Compound & Symmetry & Case & Functional & Third- to second-order force ratio F$_{3}$/F$_{2}$ in percent at classical thermal displacements & Four-phonon percentage of the total scattering rate of heat-carrying phonons & Percentage contribution of tunneling to thermal conductivity \\
\hline
Ga$_{3}$O$_{3}$(PO$_{4}$) & R3m, no. 160 & at 600 kelvin & r2SCAN & 19 & 32 & 20 \\
NbSe$_{2}$Br$_{2}$ & C2/m, no. 12 & at 600 kelvin & r2SCAN+rVV10 & 22 & 12 & 6 \\
MoO$_{2}$F$_{2}$ & Cmcm, no. 63 & at 600 kelvin & r2SCAN+rVV10 & 20 & 33 & 15 \\
α-Fe$_{2}$SiO$_{4}$ & - & at 300 kelvin & r2SCAN+U & 14 & 10 & 14 \\